Calculated properties

Calculations on gaseous GaMe3(thf) (name: trimethyl(tetrahydrofuran)gallium) with B2GP-PLYP-D3(BJ)//ωB97X-D3(BJ) (remark: not checked against measurements; the ion is at best metastable) yield an anion vertical detachment energy (the anion is in loosely held pieces) of 0.81 eV.